r2SCAN with hybrid band edges gives the a-La<sub>0.8</sub>Ga<sub>0.2</sub>O<sub>1.5</sub>/GaN interface (remark: a learned potential made the glass; this method failed a lab check: barrier for electrons) an electron tunneling barrier of 1.585 eV. r2SCAN with HSE06 band edges predicts that NbIr on top of AlN(0001) (remark: this method failed its lab check) has an n-type SBH of 2.90 eV and a p-type SBH of 2.70 eV. r2SCAN+rVV10 with HSE06 band edges predicts that Fd-3m ScNi2(100) on Pnma Mg2SiO4(010) (remark: this method failed a lab check: a barrier's change between two metals on one substrate) has an n-type SBH of 2.12 eV and a p-type SBH of 4.66 eV. r2SCAN with HSE06 band edges gives Ni<sub>2</sub>Si on top of CdS(10-10) (remark: this method failed a lab check: a barrier's change between two contacts on one III–V crystal; this method failed a lab check: a barrier's change between two nitrides or other such compounds on Si or Ge) an n-type SBH of 0.36 eV and a p-type SBH of 1.80 eV.